Simulation summary

Si(110), with one H on each top Si atom, then modified (added H: 4.8 per nm²), recoil ejection of SiH3 from the surface, COM kick to SiH₃ along the outward normal, E_recoil = 4.104 eV, 1 Si-Si bond to slab, group's Si at depth 0.97 Å from topmost atom, A_cell = 1.25 nm², T = 0 K, one run by r²SCAN molecular dynamics => greatest force pulling the SiH3 back 1.97 eV/Å, rise of the SiH3 at the greatest force 0.87 Å, angle of its flight from the normal (as the SiH3 comes clear) 36 degrees, kinetic energy of its lateral motion (as the SiH3 comes clear) 0.15 eV, kinetic energy of its rotation and vibration (as the SiH3 comes clear) 0.00 eV, kinetic energy of the slab (as the SiH3 comes clear) 0.36 eV